DFT results

Compound	Space group	Functional	Remark	Net moment [μB per atom]
monoclinic PuPaBiO6	C2/m, No. 12	HSE06 hybrid DFT	-	0.00
tetragonal IrFeCaSi2	I-4m2, No. 119	r2SCAN meta-GGA	-	0.00
tetragonal MoAl2O6	P42/mnm, No. 136	r2SCAN meta-GGA	-	0.00
LiPaUO6	P3112	r2SCAN meta-GGA	-	0.00
In2RuO6	P21212	r2SCAN meta-GGA	-	0.22
triclinic RuAu2Te3	P1, No. 1	r²SCAN+rVV10	-	0.00
rhombohedral Co3VY	R-3m, No. 166	r2SCAN meta-GGA	the magnetic order is undecided	0.44
orthorhombic Ni8Co	Cmcm, No. 63	r2SCAN meta-GGA	-	0.85
orthorhombic TaAg2SbO6	Imm2, No. 44	r2SCAN meta-GGA	-	0.00
triclinic phosphorus monoxide (PO)	P-1, No. 2	r²SCAN+rVV10	-	0.00
monoclinic VSnF4	C2/c, No. 15	r²SCAN+U+rVV10	the magnetic order is undecided	0.50
triclinic Zr3Y4O12	P-1, No. 2	r2SCAN meta-GGA	-	0.00
orthorhombic VTa3	Pmm2, No. 25	r2SCAN meta-GGA	-	0.00
NiCo2SnO6	C2/m	r²SCAN+U+rVV10	the magnetic order is undecided	0.20
rhombohedral As9F	R3, No. 146	r²SCAN+rVV10	-	0.00
hexagonal Al3Zn5Cu2Ni8Ta2	P-6m2, No. 187	r2SCAN meta-GGA	-	0.00
monoclinic GaZnYO4	P2/m, No. 10	r2SCAN meta-GGA	-	0.00
monoclinic PdAs4	P21/c, No. 14	r2SCAN meta-GGA	-	0.00
triclinic Mn3CuF8	P1, No. 1	r²SCAN+U	-	0.00
hexagonal Sr2GeO3	P63, No. 173	r2SCAN meta-GGA	-	0.00
SnV7(BO3)8	R-3	r²SCAN+U	-	0.38
orthorhombic AgV2La	Cmmm, No. 65	r2SCAN meta-GGA	-	0.00
W9Si	P4/mbm	r2SCAN meta-GGA	-	0.00
triclinic Ni3BaSe4	P-1, No. 2	r2SCAN meta-GGA	-	0.05
trigonal Ti3SrO4	P-3m1, No. 164	r²SCAN+U	-	0.00
RhRu2O6	P42/mnm	r2SCAN meta-GGA	-	0.00
SrHf2CoP4	R-3m	r2SCAN meta-GGA	-	0.00
monoclinic AlAu6Si	P21, No. 4	r2SCAN meta-GGA	-	0.00
hexagonal Mo3InS3	P63/m, No. 176	r²SCAN+rVV10	-	0.00
Sr2Nb2O5	Cmcm	r2SCAN meta-GGA	-	0.00
rhombohedral AlInO3	R3c, No. 161	HSE06 hybrid DFT	-	0.00
tetragonal RuCoVSi	P4/nmm, No. 129	r2SCAN meta-GGA	-	0.50